Relaxed structures from a DFT study of these cases:
- P in place of one Si atom in the top plane of the Si/Ti-terminated TiSi(210) surface; axes b < c < a
- P in place of one Si atom 0.7 Å below the Si/Ti-terminated TiSi(210) surface; axes b < c < a
- P in place of one Si atom 3.4 Å below the Si/Ti-terminated TiSi(210) surface; axes b < c < a
- P in place of one Si atom 5.0 Å below the Si/Ti-terminated TiSi(210) surface; axes b < c < a

They can include metastable forms, forms that only their symmetry keeps from distorting, and reference structures, such as a clean host or a free molecule. Many lattices were held, and may come from another functional. Learned potentials proposed many of the starting structures, and made any amorphous part.

A slab (1 P, 39 Si and 40 Ti atoms), relaxed in rev-vdW-DF2 with the first 24 atoms held:
80
Lattice="10.9641 0 0 -4.5495 8.8918 0 0 0 24" pbc="T T F"
Si 2.249 3.132 5.5
Si 7.063 4.437 5.5
Si -0.026 7.578 5.5
Si 4.788 8.883 5.5
Ti 0.701 1.08 5.642
Ti 4.493 4.382 5.642
Ti -1.574 5.526 5.642
Ti 2.218 8.828 5.642
Ti 3.853 1.25 6.136
Ti 8.75 2.393 6.136
Ti 1.578 5.696 6.136
Ti 6.475 6.839 6.136
Si 6.18 2.338 6.278
Si 0.03 3.644 6.278
Si 3.905 6.785 6.278
Si -2.245 8.089 6.278
Si -0.157 1.901 7.926
Si 4.657 3.206 7.926
Si -2.432 6.347 7.926
Si 2.382 7.652 7.926
Ti 2.087 3.151 8.068
Ti 6.984 4.295 8.068
Ti -0.188 7.597 8.068
Ti 4.709 8.741 8.068
Ti 1.445 0.031 8.578
Ti 6.354 1.152 8.575
Ti -0.831 4.477 8.579
Ti 4.079 5.597 8.576
Si 3.772 1.115 8.695
Si 8.594 2.407 8.701
Si 1.497 5.559 8.698
Si 6.318 6.854 8.7
Si 8.412 0.678 10.367
Si 2.265 1.978 10.367
Si 6.136 5.124 10.366
Si -0.01 6.422 10.367
Ti -0.311 1.919 10.496
Ti 4.586 3.067 10.492
Ti -2.586 6.365 10.496
Ti 2.311 7.512 10.493
Ti 7.749 3.24 10.978
Ti 1.684 4.389 10.976
Ti 5.477 7.687 10.976
Ti -0.589 8.836 10.966
Si 6.2 1.192 11.141
Si -0.886 4.323 11.146
Si 3.923 5.641 11.145
Si -3.16 8.771 11.143
Si -0.135 0.771 12.761
Si 3.754 3.879 12.756
Si -2.408 5.22 12.761
Si 1.481 8.326 12.755
Ti 8.245 0.717 12.963
Ti 2.205 1.815 12.961
Ti 5.971 5.165 12.961
Ti -0.068 6.259 12.959
Ti 5.343 1.999 13.443
Ti -0.728 3.157 13.444
Ti 3.069 6.446 13.445
Ti -3.008 7.603 13.44
Si 7.642 3.158 13.543
Si 1.555 4.337 13.549
Si 5.362 7.605 13.545
Si -0.731 8.776 13.524
Ti -0.188 0.637 15.27
Ti 3.631 3.904 15.266
Ti -2.458 5.086 15.273
Ti 1.335 8.389 15.261
Si 6.211 3.955 15.42
Si -0.935 7.179 15.438
Si 3.925 8.377 15.445
Si 1.339 2.721 15.451
Ti 3.019 0.845 15.677
Ti 7.857 1.915 15.689
Ti 0.694 5.268 15.694
Ti 5.622 6.372 15.693
P 5.28 1.837 16.011
Si -0.914 3.179 16.109
Si 2.99 6.282 16.106
Si -3.168 7.654 16.109

A slab (1 P, 39 Si and 40 Ti atoms), relaxed in rev-vdW-DF2 with the first 24 atoms held:
80
Lattice="10.9641 0 0 -4.5495 8.8918 0 0 0 24" pbc="T T F"
Si 2.249 3.132 5.5
Si 7.063 4.437 5.5
Si -0.026 7.578 5.5
Si 4.788 8.883 5.5
Ti 0.701 1.08 5.642
Ti 4.493 4.382 5.642
Ti -1.574 5.526 5.642
Ti 2.218 8.828 5.642
Ti 3.853 1.25 6.136
Ti 8.75 2.393 6.136
Ti 1.578 5.696 6.136
Ti 6.475 6.839 6.136
Si 6.18 2.338 6.278
Si 0.03 3.644 6.278
Si 3.905 6.785 6.278
Si -2.245 8.089 6.278
Si -0.157 1.901 7.926
Si 4.657 3.206 7.926
Si -2.432 6.347 7.926
Si 2.382 7.652 7.926
Ti 2.087 3.151 8.068
Ti 6.984 4.295 8.068
Ti -0.188 7.597 8.068
Ti 4.709 8.741 8.068
Ti 1.444 0.03 8.58
Ti 6.354 1.152 8.575
Ti -0.83 4.477 8.578
Ti 4.079 5.598 8.576
Si 3.771 1.116 8.692
Si 8.593 2.407 8.701
Si 1.497 5.559 8.698
Si 6.318 6.853 8.701
Si 8.41 0.676 10.367
Si 2.263 1.977 10.366
Si 6.135 5.123 10.368
Si -0.011 6.422 10.369
Ti -0.313 1.917 10.498
Ti 4.584 3.067 10.493
Ti -2.587 6.366 10.494
Ti 2.31 7.511 10.493
Ti 7.752 3.24 10.978
Ti 1.683 4.389 10.974
Ti 5.477 7.685 10.979
Ti -0.59 8.836 10.956
Si 6.198 1.195 11.143
Si -0.885 4.322 11.142
Si 3.922 5.64 11.145
Si -3.161 8.77 11.148
Si -2.422 5.205 12.748
Si -0.139 0.766 12.763
Si 3.748 3.881 12.758
Si 1.477 8.324 12.754
Ti 8.242 0.714 12.963
Ti 2.191 1.822 12.96
Ti 5.965 5.159 12.965
Ti -0.093 6.27 12.971
Ti 5.342 2.003 13.442
Ti -0.731 3.156 13.441
Ti 3.064 6.444 13.443
Si 7.639 3.153 13.549
Si 1.544 4.344 13.548
Ti -2.992 7.595 13.451
Si -0.73 8.809 13.495
Si 5.365 7.6 13.551
Ti -0.191 0.636 15.275
Ti 3.622 3.918 15.268
Ti -2.441 5.114 15.262
Ti 1.29 8.335 15.261
Si 6.211 3.925 15.446
P -0.949 7.161 15.406
Si 3.906 8.365 15.44
Si 1.342 2.729 15.457
Ti 2.977 0.785 15.669
Ti 7.895 1.915 15.695
Ti 0.652 5.303 15.671
Ti 5.611 6.36 15.696
Si 5.264 1.832 16.104
Si -0.906 3.2 16.111
Si 2.97 6.278 16.109
Si -3.194 7.641 16.122

A slab (1 P, 39 Si and 40 Ti atoms), relaxed in rev-vdW-DF2 with the first 24 atoms held:
80
Lattice="10.9641 0 0 -4.5495 8.8918 0 0 0 24" pbc="T T F"
Si 2.249 3.132 5.5
Si 7.063 4.437 5.5
Si -0.026 7.578 5.5
Si 4.788 8.883 5.5
Ti 0.701 1.08 5.642
Ti 4.493 4.382 5.642
Ti -1.574 5.526 5.642
Ti 2.218 8.828 5.642
Ti 3.853 1.25 6.136
Ti 8.75 2.393 6.136
Ti 1.578 5.696 6.136
Ti 6.475 6.839 6.136
Si 6.18 2.338 6.278
Si 0.03 3.644 6.278
Si 3.905 6.785 6.278
Si -2.245 8.089 6.278
Si -0.157 1.901 7.926
Si 4.657 3.206 7.926
Si -2.432 6.347 7.926
Si 2.382 7.652 7.926
Ti 2.087 3.151 8.068
Ti 6.984 4.295 8.068
Ti -0.188 7.597 8.068
Ti 4.709 8.741 8.068
Ti 1.443 0.029 8.577
Ti 6.35 1.152 8.573
Ti -0.833 4.476 8.572
Ti 4.077 5.598 8.573
Si 3.769 1.111 8.693
Si 8.591 2.409 8.702
Si 1.495 5.558 8.694
Si 6.318 6.855 8.697
Si 6.12 5.122 10.35
Si 8.408 0.678 10.365
Si 2.262 1.977 10.365
Si -0.013 6.425 10.366
Ti -0.313 1.914 10.494
Ti 4.582 3.062 10.493
Ti -2.59 6.346 10.531
Ti 2.31 7.512 10.493
Ti 7.758 3.264 10.988
Ti 1.688 4.389 10.966
Ti 5.477 7.687 10.97
Ti -0.591 8.837 10.966
Si 6.202 1.198 11.143
Si -0.869 4.312 11.117
Si 3.923 5.644 11.144
Si -3.158 8.765 11.14
Si -0.135 0.774 12.759
Si 3.759 3.885 12.755
P -2.408 5.219 12.759
Si 1.466 8.318 12.752
Ti 6.006 5.162 12.948
Ti 8.242 0.71 12.959
Ti 2.199 1.821 12.955
Ti -0.118 6.25 12.953
Ti 5.332 1.992 13.435
Ti -0.753 3.179 13.418
Ti 3.067 6.446 13.44
Ti -3.005 7.568 13.417
Si 7.623 3.131 13.54
Si 1.544 4.347 13.534
Si 5.366 7.599 13.538
Si -0.738 8.781 13.537
Ti -2.473 5.089 15.207
Ti -0.197 0.64 15.262
Ti 3.612 3.918 15.262
Ti 1.335 8.357 15.261
Si 1.322 2.734 15.432
Si 6.198 3.921 15.432
Si 3.922 8.366 15.439
Si -0.949 7.179 15.451
Ti 2.955 0.83 15.677
Ti 7.885 1.911 15.681
Ti 0.684 5.278 15.679
Ti 5.61 6.354 15.678
Si 5.258 1.832 16.103
Si -0.921 3.203 16.086
Si 2.984 6.281 16.105
Si -3.194 7.632 16.086

A slab (1 P, 39 Si and 40 Ti atoms), relaxed in rev-vdW-DF2 with the first 24 atoms held:
80
Lattice="10.9641 0 0 -4.5495 8.8918 0 0 0 24" pbc="T T F"
Si 2.249 3.132 5.5
Si 7.063 4.437 5.5
Si -0.026 7.578 5.5
Si 4.788 8.883 5.5
Ti 0.701 1.08 5.642
Ti 4.493 4.382 5.642
Ti -1.574 5.526 5.642
Ti 2.218 8.828 5.642
Ti 3.853 1.25 6.136
Ti 8.75 2.393 6.136
Ti 1.578 5.696 6.136
Ti 6.475 6.839 6.136
Si 6.18 2.338 6.278
Si 0.03 3.644 6.278
Si 3.905 6.785 6.278
Si -2.245 8.089 6.278
Si -0.157 1.901 7.926
Si 4.657 3.206 7.926
Si -2.432 6.347 7.926
Si 2.382 7.652 7.926
Ti 2.087 3.151 8.068
Ti 6.984 4.295 8.068
Ti -0.188 7.597 8.068
Ti 4.709 8.741 8.068
Ti 1.441 0.031 8.577
Ti 6.352 1.151 8.573
Ti -0.833 4.475 8.578
Ti 4.073 5.599 8.612
Si 3.769 1.115 8.698
Si 8.591 2.404 8.697
Si 1.486 5.559 8.684
Si 6.316 6.853 8.699
Si 8.408 0.67 10.364
Si 2.26 1.98 10.366
Si 6.164 5.118 10.357
Si -0.004 6.426 10.365
Ti -0.316 1.916 10.492
Ti 4.576 3.093 10.495
Ti -2.581 6.365 10.492
Ti 2.333 7.484 10.497
Ti 7.753 3.234 10.973
Ti 1.715 4.411 10.965
Ti 5.448 7.654 10.98
Ti -0.6 8.835 10.97
Si 6.19 1.191 11.134
Si -0.877 4.325 11.141
P 3.915 5.635 11.132
Si -3.173 8.765 11.137
Si 1.478 8.319 12.746
Si -0.141 0.77 12.751
Si 3.749 3.857 12.769
Si -2.417 5.211 12.751
Ti 5.946 5.168 12.931
Ti 8.241 0.713 12.955
Ti 2.196 1.811 12.954
Ti -0.079 6.261 12.954
Ti 5.344 1.994 13.435
Ti -0.735 3.155 13.434
Ti 3.081 6.435 13.393
Ti -3.005 7.6 13.433
Si 7.634 3.158 13.538
Si 1.547 4.34 13.534
Si -0.727 8.784 13.538
Si 5.368 7.611 13.554
Ti -0.191 0.639 15.26
Ti 3.615 3.916 15.26
Ti -2.467 5.085 15.26
Ti 1.341 8.362 15.255
Si 1.329 2.727 15.442
Si 6.197 3.922 15.433
Si -0.945 7.174 15.439
Si 3.924 8.37 15.441
Ti 2.964 0.827 15.685
Ti 7.889 1.914 15.68
Ti 0.689 5.274 15.678
Ti 5.615 6.355 15.684
Si 5.264 1.836 16.105
Si -0.911 3.194 16.103
Si 2.989 6.283 16.083
Si -3.187 7.637 16.103
